Compound & Space group & Method & Remark & Enthalpy of formation [eV/atom] & expt. \\
\hline
In$_2$PtAg & P4/mmm & SevenNet-l3i5 (machine-learned potential) & doubtful: it relaxed to a cell whose proportions differ from the given one's by over 8% & -0.2 & - \\
VS & P-6m2 & PET-OMAD-S (machine-learned potential) & - & -1.1 & VS (phase not stated): formation enthalpy = -45 kcal/mol, or -0.976 eV/atom (298 K) \\
BaPb$_2$F$_6$ & Immm & SevenNet-0 (machine-learned potential) & - & -2.9 & - \\
Cs$_4$Mg$_2$Cd$_2$AsP$_3$ & Fmm2 & SCAN & doubtful: it includes the strain energy of another functional's geometry & -0.6 & - \\
SrZrAu$_2$Zn$_2$ & P$\bar{3}$m1 & DFT-r2SCAN & - & -0.6 & - \\
SrO2 & Cmcm & MACE-MPA-0 (machine-learned potential) & doubtful: it relaxed to a cell whose proportions differ from the given one's by over 8% & -2.1 & SrO2 (tetragonal, I4/mmm): formation enthalpy = -633.5 kJ/mol (298 K) \\
PbZnSe2 & Cm & optB86b-vdW & doubtful: it includes the strain energy of another functional's geometry & -0.5 & - \\
1T-SnSe2 & P-3m1 & HSE06+D3(BJ) & doubtful: it includes the strain energy of another functional's geometry & -0.4 & formation enthalpy = -124.7 kJ/mol (298 K) \\